Calculated properties

cubic Ba6Se8Zr [Fm-3m] was studied in r2SCAN, where its m_e* equals 0.66 m_e. orthorhombic CsHO [Cmc21] (-3% (001) biaxial strain) was studied in r2SCAN+D3(BJ), where its ε(0) equals 10.4. tetragonal Al5AsN2P2 [I-4m2] was studied in LDA, where its V/N equals 15.7 Å³ per atom. Within PET-OMAD-S (machine-learned potential), orthorhombic Al3As2BP2 [Pmm2] is found to have a Debye characteristic temperature from elastic data of 465.7 K. hexagonal CdMoN2 [P63mc] (with the lattice vectors of ZnMoN2) was studied in HSE06 (remark: doubtful), where its computed bandgap energy equals 0.32 eV. Within r2SCAN, rhombohedral CaO8V2Zn3 [R-3m] is found to have a density ρ of 4.959 g/cm3, a mean nearest-neighbour distance of 1.906 Å, a unit-cell edge length a of 6.027 Å, a c-axis length of 14.88 Å, an average distance between Ca and its 6 nearest neighbours of 2.242 Å and an average distance between Zn and its 6 nearest neighbours of 2.134 Å. tetragonal CuFSrTe [P4/nmm] (+1.2% strain applied along the [100] axis) was studied in CHGNet 0.3.0 (machine-learned potential), where its V/N equals 21.7 Å³ per atom. tetragonal zinc aluminum selenide [I-4] was studied in PET-OMat-S+D3(BJ) (machine-learned potential), where its E − E(P-42m) equals -6.15 meV per atom. tetragonal CdLaMg4 [P4/mmm] was studied in AM05 (remark: doubtful), where its density of states within about 0.2 eV of the Fermi energy equals 0.495 states/eV per atom. Within PBEsol0, monoclinic Al2GaInN5Sc [Cm] is found to have a V/N of 12.0 Å³ per atom. Within HSE06, orthorhombic NiPtRu4 [Cmmm] is found to have a lowest ω_opt(Γ) (< 0 if imaginary) of 124.6 cm-1. Within WC, BaTeSe2 [P4mm] is found to have a lowest ω_opt(Γ) (< 0 if imaginary) of 43.13 cm-1. Within r2SCAN, ε-dititanium nitride [P42/mnm] ((110)-plane biaxial strain: -3%, cell clamped out of plane) is found to have a computed bandgap energy of 0.00 eV. orthorhombic InNi2Sn [Cmcm] was studied in HSE06, where its density of states within about 0.2 eV of the Fermi energy equals 0.211 states/eV per atom. Within r2SCAN+D3(BJ), Sn4ZrS9Te [P3m1] is found to have a V/N of 23.8 Å³ per atom. tetragonal GaKPo2 [I4/mcm] was studied in PET-MAD-S 1.6 (machine-learned potential), where its V/N equals 34.4 Å³ per atom.